Calculated properties

compound  symmetry  system  theory  remark  result
In4Ga4SeSTe6  Pm, No. 6  -  PET-MAD-S 1.6 (machine-learned potential)  -  formation energy -0.34 eV atom⁻¹
LaRuGe  P4/nmm, No. 129  neutral Ru-site vacancy, supercell size: 24 atoms  r2SCAN  -  mean outward displacement of first-shell atoms from the defect site -0.059 angstrom; maximum atomic displacement in the host lattice 0.094 angstrom
OsCd2C6N6  P-31m, No. 162  O dopant on a N site, substituted fraction x = 1/18  HSE06  -  theoretical maximum gap around the Fermi energy 3.611 eV; theoretical HOMO-LUMO energy gap ΔEHL 0.000 eV
Ti3Bi  I4/mcm, No. 140  (101) surface, 11.8-Å-thick slab  LDA  -  E_vac − EF 3.82 eV
Hf2S2SeTe  Pm  -  LDA  -  N(E) within ~0.4 eV of EF 0.160 states/eV per atom
MgScGa  Pnma  -  TM  doubtful: it includes the strain energy of another functional's geometry  formation energy -0.43 eV atom⁻¹
Hf3Zr2C5  I4/mmm  (110) surface, 4.6 Å film  HISS  -  E_vac − EF 3.20 eV
lithium niobite (LiNbO2)  -  W dopant on a Li site, substituted fraction x = 1/8  r2SCAN  -  theoretical maximum gap around the Fermi energy 0.548 eV; theoretical HOMO-LUMO energy gap ΔEHL 0.000 eV